Computed values

r2SCAN+rVV10 run on RbNI (P21/c, no. 14) finished: average net Bader charge per Rb atom = 0.83 e, average net Bader charge per N atom = -0.01 e, average net Bader charge per I atom = -0.82 e
r2SCAN+U run on cerium phosphate (P6222, no. 180) finished: average net Bader charge per Ce atom = 2.30 e, average net Bader charge per P atom = 3.88 e, average net Bader charge per O atom = -1.55 e
r2SCAN run on Zr2CuAl (P4/mmm, no. 123) finished: average net Bader charge per Zr atom = 0.96 e, average net Bader charge per Cu atom = -1.11 e, average net Bader charge per Al atom = -0.80 e
r2SCAN run on SrPdCuAl5 (Imm2, no. 44) finished: average net Bader charge per Sr atom = 1.35 e, average net Bader charge per Pd atom = -3.52 e, average net Bader charge per Cu atom = -2.71 e, average net Bader charge per Al atom = 0.98 e